Within r²SCAN+rVV10//rev-vdW-DF2, the reaction CF3* → CF2* + F* on Ir(100) (remark: the same calculation in rev-vdW-DF2 missed its lab check) is found to have an energy barrier for the surface reaction from the adsorbed initial state of 0.27 eV.

Within PBE0-D3(BJ)/SMD//B3LYP-D4, the cleavage of the Ge-H bond of GeH(SiH₃)₂-H (a cluster model of SiGe) by HF₂⁻ with NH₄⁺ in aqueous solution (3 further explicit waters, etchant at 1 mol/L, its parts already together, direct path with no adduct) (remark: this method missed its lab check; ωB97M-V's barriers for Ge and SiGe are far above those from measured etch rates) is found to have a ΔG‡(25 °C, largest rise from reactants or any earlier minimum) of 132.1 kJ mol⁻¹ and a log10 of the reaction rate per bond in 1/s from the Eyring equation at 25 °C with the preassociated etchant complex at 1 M of -10.4.

A Cl atom (in Cl4Ta; bonded to Ta, and to 2 Ta of the surface; one of 2 alike) of the adsorbed product of the step TaCl5 → TaCl4* + Cl* on uncovered (110) face of tantalum (coverage 0.81 per nm²) was studied in r²SCAN ΔSCF on r²SCAN+rVV10 geometries (remark: its lab check passed, but had no case like this; the product may have lower forms), where its Cl 2p3/2 binding energy (referenced to the Fermi level, calibrated to one measured line) equals 199.71 eV.

the gas-phase reaction IrCl₃ + HCOOH → Ir(HCOO)Cl₂ + HCl was studied in ωB97M-V//ωB97X-D3(BJ), where its Eckart κ(T) for the highest transition state at T = 100 °C equals 1, its Eckart κ(T) for the highest transition state at T = 200 °C equals 1, its Eckart κ(T) for the highest transition state at T = 300 °C equals 1 and its Eckart κ(T) for the highest transition state at T = 400 °C equals 1.

Cl on the N site at the (101̄2) twin boundary in WC-type TaN (one solute atom per 0.69 nm²) was studied in RPBE (remark: not checked against measurements), where its ΔE_seg for the lowest-energy segregation site, bulk TaN substitutional reference (negative = attractive) equals -2.39 eV.

Within r²SCAN+SOC + a Boltzmann size-effect model, CaNiIn4 (Cmcm) (averaged over orientations, single crystal with fully diffuse surfaces) (remark: not checked against measurements; its bulk resistivity comes from a calculation that missed its lab check) is found to have a 295 K resistivity of a square nanowire, 5 nm × 5 nm cross-section of 50.9 μΩ cm, a 295 K resistivity of a square nanowire, 10 nm × 10 nm cross-section of 33.2 μΩ cm, a 295 K resistivity of a square nanowire, 20 nm × 20 nm cross-section of 24.2 μΩ cm and a 295 K resistivity of a square nanowire, 50 nm × 50 nm cross-section of 19.0 μΩ cm.

Within binary-encounter-Bethe (BEB) theory on G0W0 levels//ωB97X-D3(BJ), gaseous TeMe(NiPr2) (name: (diisopropylamido)(methyl)tellurium) (remark: not checked against measurements) is found to have a Maxwellian electron-impact ionization rate coefficient at T_e = 2 eV of 1.6e-15 m³/s, a Maxwellian electron-impact ionization rate coefficient at T_e = 3 eV of 9.4e-15 m³/s, a Maxwellian electron-impact ionization rate coefficient at T_e = 5 eV of 5e-14 m³/s and a Maxwellian electron-impact ionization rate coefficient at T_e = 10 eV of 2.3e-13 m³/s.

Within r2SCAN meta-GGA, interstitial Cr (Crᵢ) diffusion in tetragonal germanium dioxide (path: the lowest for long-range travel along one line, charge +3) (remark: a rival form or path lies close; not checked against measurements) is found to have a ΔV_m (> 0 if the migration barrier rises under compression) of 0.7 Å^3.

Within r²SCAN on PBEsol geometries, a random distribution of Os on the Al sublattice of OsAl (Pm3̄m) (6.1 per 100 lattice sites, or 12% of the Al sites, begun with parallel moments) (remark: this functional tends to overestimate metals' moments; relaxed without spin) is found to have a N(E_F) of 0.61 states/(eV atom).

Within r2SCAN meta-GGA, an O atom (bonded to 1 In and 2 Zn; to 2 In and 2 Zn without the defect; 3.66 Å from the defect) at an O vacancy (charge +2; the missing O was bonded to 2 In and 2 Zn; nearest metals Zn at 2.3 Å, In at 2.3 Å, In at 2.4 Å, Zn at 2.9 Å and Zn at 3.2 Å) in amorphous InGaZnO_x (In/Ga/Zn molar ratio 1/1/2) (remark: such values missed their lab check; a learned potential made the glass; includes a lasting rearrangement of the glass) is found to have a nuclear quadrupole coupling constant C_Q of ¹⁷O of -2.87 MHz and a η_Q of 0.79.

Within RPBE//rev-vdW-DF2, CH₃CH₂I* dissociation to C₂H₅* + I* on CH₂CHCH₂/Rh(111) with 3.0 CH₂CHCH₂ species/nm² (1.01 nm² cell) (remark: any barrier to entering the layer is left out) is found to have a transition-state level on the energy profile, with the gas-phase reactant as zero of 1.16 eV.

Within HSE06 hybrid DFT, isolated Sb adatom on an unsupported 1T-ZrS₂ monolayer (remark: such sites, shapes and spins missed their lab check) is found to have a vertical height of Sb above the outermost atomic layer of the monolayer, charge state +1 of 1.65 Å, a Bader charge on Sb (q = +1) of 0.74 e, a μ_spin, net, at charge 0 of 1 μ_B, a d_min(Sb–S) in charge state 0 of 2.43 Å, a vertical height of Sb above the outermost atomic layer of the monolayer, charge state 0 of 1.86 Å and a Bader charge on Sb (q = 0) of 0.37 e.

Ru(EtCp)2 adsorbed on bare β-Ga2O3(010) (coverage 0.73 per nm², intact) was studied in r²SCAN+rVV10 (remark: the surface is metastable, as it has a lower form), where its sum of the net atomic Bader charges over the adsorbate equals 0.19 e and its vacuum-level change caused by the adsorbate equals -1.36 eV.

An O atom (neighbours Ga at 1.90 Å (which has 4 O), Zn at 1.99 Å (4 O), Zn at 2.15 Å (5 O), Zn at 2.21 Å (4 O); 2.55 Å from the defect) at an O vacancy (charge 0; the missing O was bonded to 2 Ga and 1 Zn; nearest metals Zn at 1.5 Å, Ga at 1.6 Å, Ga at 2.5 Å, Zn at 3.0 Å and Ga at 3.3 Å) in a-Ga-Zn-O (cation ratio Ga:Zn = 1:1) (1 eV broadening, energy scale calibrated to ZnO's measured peak) was studied in r²SCAN with a full core hole (remark: not checked against measurements; a learned potential made the glass), where its O K-edge absorption intensity at the top of peak 1 of 4 (as a cross section) equals 1.15 Mb, its oxygen K-edge photoabsorption cross section at peak 2 of 4 equals 1.10 Mb, its peak absorption cross section σ_peak at the oxygen K edge (3rd peak out of 4) equals 0.50 Mb and its maximum cross-section of the 4th of 4 peaks in the O K-edge absorption spectrum equals 0.48 Mb.

Within r²SCAN on r²SCAN+rVV10 geometries, a Mo atom (bonded to 6 C, and to 2 Cu of the surface) of intact adsorbed Mo(CO)6 on pristine Cu₂O (111) facet (coverage 0.81 per nm²) (remark: another termination may be more stable; the surface is metastable, as it has a lower form; partly dissociated, with a bond stretched by over 18%; includes a rearrangement of the slab; a bond of the surface opens) is found to have a ground-state partial charge on Mo from Bader analysis of 1.34 e.

Within TASK on r²SCAN geometries, AlAs (F-43m) with Se on 6.25% of the As sites (1.4×10²¹ cm⁻³) (periodic array of neutral dopants, at the undoped r2SCAN lattice, no spin-orbit coupling) (remark: not checked against measurements) is found to have an ε_F − ε_c of 0.525 eV.

Within RPBE on rescaled rev-vdW-DF2 geometries, interstitial F in the Ru(101̄0) subsurface (1.4 F atoms/nm², most stable site 2.15 to 4.3 Å deep) (remark: the same calculation in rev-vdW-DF2 missed its lab check on pure metals) is found to have a formation energy of absorbed fluorine from HF(g) with ½ H₂(g) as byproduct (negative means exothermic) of 6.19 eV and an energy difference ΔE with respect to F at the surface adsorption site of 6.59 eV.

The bound Cl–vacancy pair, with the vacancy on the Ti site, in Ti₂AlC (P6₃/mmc) (Cl next to 3 Ti, one Al atom moved from its own site to a site of Ti, including the vacancy's formation, Cl taken from HCl with release of H2, removed Ti referred to the pure element) was studied in r2SCAN meta-GGA (remark: not checked against measurements), where its solution energy E_sol excluding zero-point energy equals 2.57 eV and its heat of solution with zero-point correction equals 2.56 eV.

Within r²SCAN + Landauer transport, Sn occupying Ti sites at the (113) twin plane in C54 TiSi₂ (2.79 solute atoms per nm², with a the shortest axis and c the longest) (remark: this method missed its lab check on pure metals' clean boundaries; may not be converged) is found to have a solute-induced increase in specific grain boundary resistance of 0.87 fΩ m², an areal resistance of 2.54 fΩ m², an electron reflection coefficient R (mean) of 60.4 % and a Landauer conductance per unit cross-sectional area of 0.2377 ×10¹⁵ S/m².

the first transition state in the aqueous oxidation of the Si-Ge bond of SiH(GeH3)(OH)-GeH3 (a cluster model of SiGe) by H2O2 with HF (3 further explicit waters, etchant at 1 mol/L, its parts already together, multistep oxidation; at this point: Si-O forms and 5 H transfers) was studied in B3LYP-D4/C-PCM, where its Si–Ge_LG distance (LG: leaving group) equals 2.395 Å, its magnitude of the imaginary wavenumber equals 166 cm^-1, its Si···O distance for the bond being formed equals 2.081 Å and its angle between the forming bond and the leaving-group bond equals 90 degrees.

the reaction SiHCl3* → SiCl3* + H* on Si-terminated TaSi2(10-12) precovered with 7.9 CH3 per nm² (1.53 nm² cell) was studied in harmonic transition-state theory on RPBE//rev-vdW-DF2 (remark: the surface itself rearranges; the layer has a lower arrangement that the search missed; the barrier may be too low, as DFT didn't follow the whole path; may be too fast, as any rise to the separated fragments isn't counted; the reactant is unbound in this method, so this means little), where its decadic logarithm of the forward rate coefficient in s⁻¹ at 200 °C equals -3.7, its decadic logarithm of the forward rate coefficient in s⁻¹ at 300 °C equals -0.8 and its decadic logarithm of the forward rate coefficient in s⁻¹ at 400 °C equals 1.3.

Within r2SCAN meta-GGA, C on the Si site next to Si-site vanadium in 4H-silicon carbide (4H polytype, charge -1, C1 symmetry, local vibrational mode: the 3rd highest of 5 found about its light atoms, mostly of atoms other than the defect's C, in a phonon gap) (remark: its lab check passed, but had no case like this; the defect has a further local mode, which wasn't calculated) is found to have a harmonic isotopic shift Δν relative to ¹²C on ¹³C labeling of the defect's C atom of -2.5 cm^-1.

Within RPBE//rev-vdW-DF2, the dissociation of adsorbed CH₃CH to adsorbed CH₃ and CH on Sc/Si-terminated ScSi(010) (c < a < b setting) (remark: not checked against measurements) is found to have a reaction energy relative to isolated adsorbed species, without coadsorbate interactions of -0.44 eV.

Within optB88-vdW//rev-vdW-DF2, the reaction Ni(CO)* → Ni* + CO* on Ni-terminated δ-Ni2Si(100) (axes b < a < c) precovered with 15.3 Si per nm² (1.05 nm² cell) (remark: the same calculation in rev-vdW-DF2 missed its lab check on clean surfaces' barriers; the surface itself rearranges; the barrier may be far too high, as the path may not begin at the reactant's lowest pose) is found to have a reverse barrier height, E_b,rev, from products at infinite separation on the surface of 0.29 eV.